Computed values

YPd4CuSn2 in R-3m was studied in r2SCAN, where its absorption cross section per unit volume of a small sphere in water from 400 to 700 nm equals 24 μm²/μm³ and its absorption cross section per unit volume of a small sphere in water from 700 to 1350 nm equals 5.5 μm²/μm³.

TlCaHfF7 in Cmcm was studied in r2SCAN, where its theoretical band-gap energy equals 5.9 eV.

PdSn4P2 in P2/m was studied in r2SCAN+rVV10, where its ε1 at 633 nm equals 12 and its imaginary permittivity ε″ at 633 nm equals 19.

Within r2SCAN, Sc2Al3Ge in R-3m is found to have a bare plasma frequency ωpl of 3.04 eV, an rms electron group velocity at EF of 4.55 ×10⁵ m/s, a λ × ρ0 of 24.9 ×10⁻¹⁶ Ω m², a lowest free-carrier plasma energy of 2.87 eV, a maximum plasma energy ħω_p of 3.11 eV and a ρλ product along the best axis of 23.6 ×10⁻¹⁶ Ω m².

CaRh2Ga2 in I4/mmm was studied in r2SCAN, where its interband part of Im ε(ω) at a photon energy of 3 eV equals 9.7 and its interband part of Im ε(ω) at a photon energy of 5 eV equals 4.8.

Rb2BaNpTe4 in P2/m was studied in r2SCAN+rVV10, where its barycentre of the filled part of the Np 5f band referenced to the valence band edge Ev equals -1.10 eV, its n(Te 5s) per atom summed over filled states equals 1.8, its barycentre of the filled part of the Te 5s band referenced to the valence band edge Ev equals -9.71 eV, its n(Te 5p) per atom summed over filled states equals 4.9 and its barycentre of the filled part of the Te 5p band referenced to the valence band edge Ev equals -1.30 eV.

BaSrMgRh in R3m was studied in r2SCAN+rVV10, where its density of states at the Fermi level equals 0.66 per eV per atom.

Within r2SCAN, Ca2Pd2Pt2As3 in I-4m2 is found to have a theoretical band-gap energy of 0.0 eV.